{"formula": "Ti2CF2 MXene", "case": "2D slab, 1L", "xc": "PET-MAD-S 1.6 (machine-learned potential)", "remark": "doubtful: it includes the strain energy of another functional's geometry", "enthalpy of formation [eV/atom]": -2.46}
{"formula": "SnSi6C", "sg": "Cm", "xc": "DFT (PBEsol)", "enthalpy of formation [eV/atom]": 0.19}
{"formula": "TaCu", "sg": "P4/nmm", "xc": "hybrid DFT (HSE06)", "remark": "doubtful: it includes the strain energy of another functional's geometry", "enthalpy of formation [eV/atom]": 0.09}
{"formula": "Ag2HgGeSe4", "sg": "I-42m", "xc": "optPBE-vdW", "remark": "doubtful: it includes the strain energy of another functional's geometry", "enthalpy of formation [eV/atom]": -0.15}
{"formula": "TlSe-type KInS2", "xc": "DFT (r2SCAN)", "enthalpy of formation [eV/atom]": -1.16}
{"formula": "CdSnBi2", "sg": "I-42d", "xc": "PET-MAD-S 1.6 (machine-learned potential)", "enthalpy of formation [eV/atom]": 0.04}
{"formula": "HfMoS2TeSe", "sg": "Imm2", "xc": "hybrid DFT (HSE06)", "remark": "doubtful: it includes the strain energy of another functional's geometry", "enthalpy of formation [eV/atom]": -0.91}
{"formula": "SrCa3Pt", "sg": "Pm-3m", "xc": "MACE-MPA-0 (machine-learned potential)", "enthalpy of formation [eV/atom]": -0.47}
{"formula": "La4Fe3CoSn4N4", "sg": "I-42m", "xc": "SOGGA", "remark": "doubtful: it includes the strain energy of another functional's geometry", "enthalpy of formation [eV/atom]": -0.60}
{"formula": "Mg2Cd3STe4", "sg": "Cm", "xc": "hybrid DFT (HSE06)", "enthalpy of formation [eV/atom]": -0.82}
{"formula": "Pb2Sn2MgCdSe6", "sg": "C2", "xc": "hybrid DFT (HSE06)", "enthalpy of formation [eV/atom]": -0.64}
{"formula": "VW3", "sg": "Fm-3m", "xc": "WC", "remark": "doubtful: it includes the strain energy of another functional's geometry", "enthalpy of formation [eV/atom]": -0.09}
{"formula": "SrPb2Se3", "sg": "Immm", "xc": "PET-MAD-S 1.6 (machine-learned potential)", "enthalpy of formation [eV/atom]": -1.26}
{"formula": "RuPtNiAl3", "sg": "P4mm", "xc": "PET-OMat-S (machine-learned potential)", "enthalpy of formation [eV/atom]": -0.80}
{"formula": "TaV4Ga3", "sg": "Immm", "xc": "r2SCAN+SOC", "remark": "doubtful: it includes the strain energy of another functional's geometry", "enthalpy of formation [eV/atom]": -0.21}
{"formula": "V3Te2", "sg": "I4/mmm", "case": "2D slab, 1L", "xc": "r2SCAN+D3(BJ)", "enthalpy of formation [eV/atom]": -0.15}
{"formula": "LaRh2P2", "sg": "I4/mmm", "xc": "BEEF-vdW", "remark": "doubtful: it includes the strain energy of another functional's geometry", "enthalpy of formation [eV/atom]": -1.11}
{"formula": "Y3BiTe2", "sg": "C2/m", "xc": "DFT (PBEsol)", "remark": "doubtful: it relaxed to a cell whose proportions differ from the given one's by over 8%", "enthalpy of formation [eV/atom]": -1.26}
{"formula": "NbCrMo", "sg": "Imma", "xc": "rSCAN", "remark": "doubtful: it includes the strain energy of another functional's geometry", "enthalpy of formation [eV/atom]": 0.16}
{"formula": "Hf2TiS4Se2", "sg": "Cm", "xc": "r2SCAN+D3(BJ)", "enthalpy of formation [eV/atom]": -1.67}
{"formula": "Sc4HfAl2", "sg": "R-3m", "xc": "DFT (r2SCAN)", "enthalpy of formation [eV/atom]": -0.26}
{"formula": "CoRuNi2Si2", "sg": "Pmn21", "xc": "hybrid DFT (HSE06)", "enthalpy of formation [eV/atom]": -0.59}
{"formula": "Ta3Zn2N", "sg": "P4_132", "xc": "r2SCAN+SOC", "enthalpy of formation [eV/atom]": -0.61}
{"formula": "CaScSb", "sg": "I4/mmm", "xc": "OFR2", "remark": "doubtful: it includes the strain energy of another functional's geometry", "enthalpy of formation [eV/atom]": -0.90}
{"formula": "Hf3RuPd2", "sg": "P4/mmm", "xc": "DFT (PBEsol)", "enthalpy of formation [eV/atom]": -0.67}
{"formula": "Ag2In2SO3", "sg": "Pm", "xc": "DFT (PBEsol)", "remark": "doubtful: the cell's symmetry or starting geometry may have kept it from a lower structure", "enthalpy of formation [eV/atom]": -0.82}
{"formula": "TiPdZn2", "sg": "F-43m", "xc": "DFT (LDA)", "remark": "doubtful: it includes the strain energy of another functional's geometry", "enthalpy of formation [eV/atom]": -0.42}
{"formula": "Co2NiPt7Cu6", "sg": "P1", "xc": "hybrid DFT (HSE06)", "remark": "doubtful: it includes the strain energy of another functional's geometry", "enthalpy of formation [eV/atom]": -0.17}
{"formula": "TaNiGa", "sg": "I4mm", "xc": "DFT (LDA)", "remark": "doubtful: it includes the strain energy of another functional's geometry", "enthalpy of formation [eV/atom]": -0.32}
{"formula": "Li3AgLu4Te8", "sg": "P-3m1", "xc": "PET-MAD-S 1.6 (machine-learned potential)", "enthalpy of formation [eV/atom]": -1.35}
{"formula": "KSrBr3", "sg": "R-3", "xc": "MS1", "remark": "doubtful: it includes the strain energy of another functional's geometry", "enthalpy of formation [eV/atom]": -2.18}
{"formula": "VCrIrSi", "sg": "F-43m", "xc": "DFT (PBEsol)", "enthalpy of formation [eV/atom]": -0.50}